Cd2N3Ti4 (P-6m2, #187) / r2SCAN meta-GGA / D_calc: 6.64 g/cm³ / E_hull (compound itself excluded from the hull): 14 meV per atom / E_coh: 5.28 eV/atom / electronic DOS g(EF): 0.49 per eV per atom
AlMo7O48PSi15 (P1, #1) / r2SCAN+U / D_calc: 3.78 g/cm³
InNiTa (F-43m, #216) / r2SCAN meta-GGA / D_calc: 11.20 g/cm³ / E_hull (compound itself excluded from the hull): 114 meV per atom / E_coh: 5.11 eV/atom
AlBa3FO4 (I4/mcm, #140) / r2SCAN+rVV10 / D_calc: 5.84 g/cm³ / E_hull (compound itself excluded from the hull): 18 meV per atom / E_coh: 5.85 eV/atom
InPtSc (P-62m, #189) / r2SCAN meta-GGA / D_calc: 10.12 g/cm³ / E_hull (compound itself excluded from the hull): -31 meV per atom / E_coh: 5.06 eV/atom / electronic DOS g(EF): 0.75 per eV per atom
Hf3N4Zr2 (C2/m, #12) / r2SCAN meta-GGA / D_calc: 10.90 g/cm³ / E_hull (compound itself excluded from the hull): 44 meV per atom / E_coh: 7.24 eV/atom / electronic DOS g(EF): 0.33 per eV per atom
Ge2Rh3 (P-3m1, #164) / r2SCAN meta-GGA / D_calc: 10.05 g/cm³ / E_hull (compound itself excluded from the hull): -12 meV per atom / E_coh: 5.32 eV/atom / electronic DOS g(EF): 0.27 per eV per atom
GeS2Sc4 (Cmcm, #63) / r2SCAN meta-GGA / D_calc: 3.87 g/cm³ / E_hull (compound itself excluded from the hull): 27 meV per atom / E_coh: 5.24 eV/atom / electronic DOS g(EF): 0.65 per eV per atom
ordered Ge0.5Si1.5HCl (Pm, #6) / r2SCAN meta-GGA / D_calc: 2.18 g/cm³ / E_hull (compound itself excluded from the hull): 96 meV per atom / E_coh: 3.50 eV/atom
Cd2SnGeN4 (I-42m) / r2SCAN meta-GGA / D_calc: 6.89 g/cm³ / E_hull (compound itself excluded from the hull): 132 meV per atom / E_coh: 3.48 eV/atom
Fe3Co4Al (R-3m) / r2SCAN meta-GGA / D_calc: 7.81 g/cm³ / E_hull (compound itself excluded from the hull): -5 meV per atom / E_coh: 4.87 eV/atom / electronic DOS g(EF): 0.15 per eV per atom
α-AsF6Na / r2SCAN meta-GGA / D_calc: 3.24 g/cm³ / E_coh: 3.74 eV/atom
CsN36Si18TaTiW7 (P-6m2, #187) / r2SCAN meta-GGA / D_calc: 5.17 g/cm³ / E_coh: 6.23 eV/atom / electronic DOS g(EF): 0.088 per eV per atom
O3SZn4 (I-42m, #121) / r2SCAN meta-GGA / D_calc: 5.27 g/cm³ / E_hull (compound itself excluded from the hull): 67 meV per atom / E_coh: 3.55 eV/atom
Al2Hf3Pd (Fd-3m, #227) / r2SCAN meta-GGA / D_calc: 10.52 g/cm³ / E_hull (compound itself excluded from the hull): 15 meV per atom / E_coh: 5.62 eV/atom / electronic DOS g(EF): 0.95 per eV per atom
AlLiMgO6Te (R3, #146) / r2SCAN meta-GGA / D_calc: 4.84 g/cm³ / E_coh: 4.86 eV/atom
AsIn3S3 (R-3m, #166) / r2SCAN+rVV10 / D_calc: 5.09 g/cm³ / E_hull (compound itself excluded from the hull): 37 meV per atom / E_coh: 3.51 eV/atom
CaF12Sn3 (P-1, #2) / r2SCAN meta-GGA / D_calc: 3.94 g/cm³ / E_hull (compound itself excluded from the hull): 7 meV per atom / E_coh: 4.36 eV/atom
ordered In6.5Ga1.5Sb11 (P3m1, #156), spin-paired calculation / r2SCAN+rVV10 / D_calc: 5.81 g/cm³ / E_coh: 2.89 eV/atom / electronic DOS g(EF): 0.058 per eV per atom
BPdTa2 (Cmcm, #63) / DFT (PBEsol) / D_calc: 14.59 g/cm³ / E_hull (compound itself excluded from the hull): 51 meV per atom / electronic DOS g(EF): 0.44 per eV per atom
Ba2PdRh (Pmma, #51) / r2SCAN meta-GGA / D_calc: 6.53 g/cm³ / E_hull (compound itself excluded from the hull): 24 meV per atom / E_coh: 3.79 eV/atom / electronic DOS g(EF): 0.49 per eV per atom
HgInLiS6Zn3 (P1, #1) / r2SCAN meta-GGA / D_calc: 4.58 g/cm³ / E_hull (compound itself excluded from the hull): 16 meV per atom / E_coh: 3.09 eV/atom
C7PbSnTa6Zr3 (P3m1, #156) / r2SCAN meta-GGA / D_calc: 11.54 g/cm³ / E_hull (compound itself excluded from the hull): 90 meV per atom / E_coh: 7.56 eV/atom / electronic DOS g(EF): 0.36 per eV per atom
BaIrLa2PdPt (Cmcm, #63) / r2SCAN+rVV10 / D_calc: 9.70 g/cm³ / E_coh: 5.64 eV/atom / electronic DOS g(EF): 0.471 per eV per atom
N13Y11 (P4/mmm, #123) / r2SCAN meta-GGA / D_calc: 5.25 g/cm³ / E_coh: 6.23 eV/atom
ordered In0.5Ga0.5S (I4/mcm, #140) / r2SCAN meta-GGA / D_calc: 4.40 g/cm³ / E_coh: 3.42 eV/atom
Mg7GeSe2S6 (Fm-3m) / r2SCAN+rVV10 / D_calc: 3.32 g/cm³ / E_hull (compound itself excluded from the hull): 71 meV per atom / E_coh: 3.96 eV/atom
Sr32RhSn16 (I4mm) / r2SCAN meta-GGA / D_calc: 3.87 g/cm³ / E_coh: 3.04 eV/atom
MgO6Si2V (C2/c, #15) / r2SCAN meta-GGA / D_calc: 3.67 g/cm³ / E_hull (compound itself excluded from the hull): 25 meV per atom / E_coh: 6.16 eV/atom
IrLa2NiO6 (P21/c, #14) / r2SCAN+U / D_calc: 8.34 g/cm³ / E_hull (compound itself excluded from the hull): -4 meV per atom
BaSrTiGeO6 (F-43m) / r2SCAN meta-GGA / D_calc: 6.16 g/cm³ / E_hull (compound itself excluded from the hull): 56 meV per atom / E_coh: 5.87 eV/atom
Ni24O30VZn5 (C2/m, #12) / r2SCAN+U / D_calc: 6.75 g/cm³ / E_hull (compound itself excluded from the hull): 43 meV per atom